Computed values

[DFT-r2SCAN] ScPt5Pb2 [I4/mmm]: bulk elastic modulus = 60 GPa
[DFT-r2SCAN] Th2Pt2In [P4/mbm]: bulk elastic modulus = 123 GPa
[DFT-r2SCAN] Ni2InGa [P63/mmc]: bulk elastic modulus = 139 GPa
[DFT-r2SCAN] MnFe3BTe2Cl2 [P3m1]: bulk elastic modulus = 26 GPa
[r2SCAN+rVV10] ordered CsNaBiTe0.5S1.5 [Pc]: bulk elastic modulus = 17 GPa
[r2SCAN+rVV10] CoNb2S6 [P-3m1]: bulk elastic modulus = 55 GPa
[r2SCAN+rVV10] K2Na2TlHg2VS8 [P2]: bulk elastic modulus = 23 GPa
[DFT-r2SCAN] Sc2Ti2N3 [R-3m]: bulk elastic modulus = 200 GPa
[DFT-r2SCAN] CaNi4Sb2 [I4/mcm]: bulk elastic modulus = 125 GPa
[DFT-r2SCAN] Ta2OsIr4Pd [P4/mmm]: bulk elastic modulus = 330 GPa
[DFT-PBEsol] Dy6Ni16Si7 [Fm-3m]: bulk elastic modulus = 158 GPa
[r2SCAN+rVV10] ordered ScSiTe1.5S1.5 [P1]: bulk elastic modulus = 28 GPa
[DFT-r2SCAN] ordered In0.75Al1.25O3 [Ia-3d]: bulk elastic modulus = 184 GPa
[DFT-PBEsol] Pd4Ga3Sn [P21]: bulk elastic modulus = 142 GPa
[DFT-r2SCAN] TlHfO(AsO4) [P41]: bulk elastic modulus = 66 GPa
[DFT-r2SCAN] Mn3Ir2Sb3 [Imm2]: bulk elastic modulus = 89 GPa
[DFT-r2SCAN] SiS2 [P42/nmc]: bulk elastic modulus = 28 GPa
[r2SCAN+rVV10] Bi3Mn2SbS8 [Cm]: bulk elastic modulus = 36 GPa
[r2SCAN+rVV10] ordered Ga2.5Al1.5F11 [P1]: bulk elastic modulus = 44 GPa
[DFT-r2SCAN] TiNiCu2 [I4/mmm]: bulk elastic modulus = 176 GPa
[DFT-r2SCAN] BaCd3S4 [P2/c]: bulk elastic modulus = 40 GPa
[DFT-r2SCAN] GdCu18In9Ga8O36 [P-3m1]: bulk elastic modulus = 149 GPa
[DFT-r2SCAN] MgZrNi4 [F-43m]: bulk elastic modulus = 167 GPa
[DFT-r2SCAN] Fe6Co5Si [Imm2]: bulk elastic modulus = 213 GPa
[r2SCAN+rVV10] KS9 [C2]: bulk elastic modulus = 10 GPa
[r2SCAN+rVV10] CsMgSiTe3 [Pbcn]: bulk elastic modulus = 16 GPa
[r2SCAN+U] La2CoFeO6 [R-3]: bulk elastic modulus = 179 GPa
[DFT-r2SCAN] Lu6Zr13N20 [I4/m]: bulk elastic modulus = 226 GPa
[DFT-PBEsol] Hf3Sn2C2 [P-3m1]: bulk elastic modulus = 140 GPa
[r2SCAN+D4] LiGeSeS [P-1]: bulk elastic modulus = 25 GPa
[r2SCAN+rVV10] OsSbS [P21]: bulk elastic modulus = 157 GPa
[DFT-r2SCAN] NdAuIn [P-62m]: bulk elastic modulus = 86 GPa